{"formula": "C9H7Mo2N7O6", "sg": "P-1", "xc": "r2SCAN+rVV10", "bulk over shear modulus": 2.00, "longitudinal sound speed [km/s]": 3.66, "transverse sound speed [km/s]": 2.00, "mean sound speed [km/s]": 2.23, "Debye temperature [K]": 300, "minimum lattice thermal conductivity [W/(m K)]": 0.87}
{"formula": "Hf2Zr4Ti", "sg": "C2/m", "xc": "r2SCAN", "remark": "metallic, and in good metals electrons carry most of the heat", "bulk over shear modulus": 2.62, "longitudinal sound speed [km/s]": 4.09, "transverse sound speed [km/s]": 2.06, "mean sound speed [km/s]": 2.31, "Debye temperature [K]": 244, "minimum lattice thermal conductivity [W/(m K)]": 0.58}
{"formula": "Ca2MnCrO6", "sg": "P-1", "xc": "r2SCAN+U", "bulk over shear modulus": 1.88, "longitudinal sound speed [km/s]": 8.58, "transverse sound speed [km/s]": 4.79, "mean sound speed [km/s]": 5.34, "Debye temperature [K]": 728, "minimum lattice thermal conductivity [W/(m K)]": 2.1}
{"formula": "SrRhPdGe2", "sg": "P4/nmm", "xc": "r2SCAN", "remark": "metallic, and in good metals electrons carry most of the heat", "bulk over shear modulus": 2.25, "longitudinal sound speed [km/s]": 4.61, "transverse sound speed [km/s]": 2.44, "mean sound speed [km/s]": 2.72, "Debye temperature [K]": 303, "minimum lattice thermal conductivity [W/(m K)]": 0.74}